- Ga2In2SSe3 [P3m1, #156], uniaxial [11-20] strain of -3%: PBE+D3(BJ) volume 25.7 A^3/atom
- InN5Sc2Y2 [I4/mmm, #139]: PET-OMAD-S (machine-learned potential) volume 12.8 A^3/atom